First-principles data

MACE-MPA-0+D3(BJ) (machine-learned potential) gives Mo3S4Te2 (space group Cm) (remark: without LO-TO splitting) a highest zone-center phonon of 419 cm⁻¹.
optB88-vdW predicts that a (0 0 1)-oriented surface of rutile RuO₂ (slab thickness = 6.2 Å) has a density of states within about 0.2 eV of the Fermi level of 0.619 states/eV per atom.
DFT (PBE) predicts that Ga₅InN₆ (space group Pm) has a hole mass (harmonic mean over directions) of 0.294 m_e.
PBE0@PBE predicts that a (112̄0)-oriented surface of ordered CdSe₀.₅Te₀.₅ (space group P3m1) (slab thickness = 8.9 Å) has a computed smallest direct gap of 2.866 eV.
DFT (PBE) gives Ni₄Hf₄Si₃Ge (space group P4̄3m) a formation energy of -0.8 eV per atom.
DFT-LDA gives HfZr5N6 (space group P-6m2) a density of states within about 0.4 eV of the Fermi level of 0.261 states/eV per atom.
optB88-vdW gives a (1 1 0)-oriented surface of ordered W₀.₅Mo₀.₅Si₂ (space group P4/mmm) (slab thickness = 9.0 Å) a work function of 4.6 eV.
LAK predicts that a 2D slab of tetragonal BiOI (space group P4/nmm) (layer count 3) has a computed smallest direct gap of 2.414 eV. When bulk BiOI (P4/nmm) is measured, the smallest direct gap is 1.94 eV (298 K, optical absorption).
DFT-LDA gives a (0 1 0)-oriented surface of VTiSi₄ (space group Amm2) (slab thickness = 5.1 Å) a density of states within about 0.2 eV of the Fermi level of 0.744 states/eV per atom.
r2SCAN meta-GGA gives a neutral Zr-on-Hf antisite in HfZr3C4 (space group Pm-3m) (32-atom cell) a density of states within about 0.4 eV of the Fermi level of 0.132 states/eV per atom.
DFT (PBE) gives a (0001)-oriented surface of Mo₃NaS₃ (space group P6₃/m) (slab thickness = 4.4 Å) a surface energy of 0.9 J/m².
DFT (PBEsol) gives TiSi₆C₇ (space group R3m) a formation energy of -0.2 eV per atom.
r2SCAN meta-GGA predicts that a (1 0 0)-oriented surface of FeTiB₂ (space group Pmn2₁) (slab thickness = 4.5 Å) (remark: not the ground state) has a magnetic moment of 0.4 μB per atom.
r2SCAN meta-GGA predicts that N substituting for C in HfTiC2 (space group R-3m) (1 in 14) has a density of states within about 0.4 eV of the Fermi level of 0.139 states/eV per atom.
rVV10 gives a sheet of 3R-WS2 (space group R3m) (1 layer) an electron affinity of 3.9 eV.
r2SCAN meta-GGA predicts that a (0 1 0)-oriented surface of orthorhombic BaH₂ (slab thickness = 4.1 Å) has a computed band gap of 3.2 eV.
DFT (PBEsol) gives Zn5SSe2Te2 (space group Cm) a lattice constant a of 7.056 Å, a lattice constant b of 4.074 Å and a lattice constant c of 16.77 Å.
MACE-MPA-0 (machine-learned potential) gives AlPO₄ (space group P2₁) a formation energy of -2.8 eV per atom. In experiments on AlPO4 (phase not stated), the formation enthalpy is -1733.8 kJ/mol (single crystal, 298 K).
DFT (PBEsol) predicts that a (1 0 0)-oriented surface of Au₃Pd (space group I4/mmm) (slab thickness = 4.1 Å) has a mean distance to the nearest neighbour of 2.765 Å, a distance between the film's outermost nuclei of 2.101 Å and a shortest distance between two atoms of 2.756 Å.
DFT-LDA predicts that P_{Se} (site 2 of 2) in Zn₃S₂Se (space group Cm) (substitution level 1/6) (remark: doubtful: it includes the strain energy of another functional's geometry) has a substitution energy of 1.8 eV.
MACE-MPA-0 (machine-learned potential) predicts that Sn_{Au} in AuNaF₄ (space group I4/mcm) (substitution level 1/4) has a substitution energy of -5.4 eV.
DFT (PBEsol) gives a (101̄0)-oriented surface of PdMnTe₂ (space group P3̄m1) (slab thickness = 10.7 Å) a surface energy of 0.6 J/m².
r2SCAN meta-GGA gives a (0 1 0)-oriented surface of Mo₂WTa₂ (space group Fmmm) (slab thickness = 9.1 Å) (remark: doubtful: it includes the strain energy of another functional's geometry) a surface energy of 2.9 J/m².
DFT (PBEsol) predicts that AgCuBr₂ (space group P4̄m2) has a bulk modulus of 44 GPa.